Calculated properties

Cd₄Te₃Se in Pmm2, Nd on the Cd site, site 1b at 0 0.5 0.04 / r²SCAN+rVV10 with HSE06 band edges (remark: 4f levels left out) / (1+/0) charge transition level above the VBM 1.38 eV / (1+/0) charge transition level below the CBM 0.01 eV
MnFe₂AuN in P4/mmm, (101) slab, FeAuN termination above MnFe / DFT-r2SCAN / workfunction 4.3 eV
Ba(ClO3)2·H2O in C2/c, N on O's site, site 8f at 0.12 0.36 0.12, in equilibrium with the phases into which the crystal would decompose / r²SCAN with HSE06 band edges / ΔE_f(q = +1) with the Fermi energy at the VBM 4.80 eV / ΔE_f(q = 0) with the Fermi energy at the VBM 6.05 eV / ΔE_f(q = -1) with the Fermi energy at the VBM 8.95 eV
C₆H₁₆Ag₂Cl₄N₂ in P2₁/c / r²SCAN+rVV10 / formation energy -0.4 eV atom⁻¹